Calculated properties

At the WC level, LiInO2 (space group P-6m2) (at 4 GPa, started as P3m1) shows an enthalpy relative to the P-6m2 structure of 0.020 meV/atom. At the PET-OMat-S (machine-learned potential) level, the Co-Pt compound CoPt (space group R-3m) (P = 4 GPa) shows an enthalpy relative to the P-6m2 structure of -2.53 meV/atom.